Computed values

Hg₇SeSTe₅ [Cm] by HSE03 (remark: doubtful: it includes the strain energy of another functional's geometry) → ΔH$_{mix}$ relative to Hg$_7$S$_2$Te$_5$ (Cm) and Hg$_7$Se$_2$Te$_5$ (Cm) 0.164 meV atom⁻¹